Calculations on the Ba-Mg-In-Sn compound Ba2Mg4InSn3 (space group No. 115) with r2SCAN meta-GGA yield a density ρ of 4.801 g/cm3, an average nearest-neighbour interatomic distance of 3.054 angstrom, a lattice parameter a of 4.864 angstrom, a lattice constant c of 12.32 angstrom and an In-site bond length averaged over the 4 nearest neighbours of 2.952 angstrom.
Calculations on SrZnSi2O6 (space group R-3) with GGA-PBEsol yield a single-crystal elastic constant C33 of 224.4 GPa, a single-crystal elastic constant C44 of 29.19 GPa, a Poisson's ratio (Voigt–Reuss–Hill average) of 0.286, a longitudinal sound speed in the polycrystalline material of 7.212 km/s, a transverse elastic wave velocity in the polycrystal of 3.951 km/s and a Θ_D (elastic) of 571.9 K.
Calculations on the La-Fe-Al compound LaFe4Al8 (space group No. 139) (pressure: 5 GPa) with HISS (remark: doubtful) yield an atomic volume of 15.4 Å^3/atom.
Calculations on Pt4Ag3 (space group I4/mmm) with SevenNet-l3i5 (machine-learned potential) yield an atomic volume of 16.5 Å^3/atom.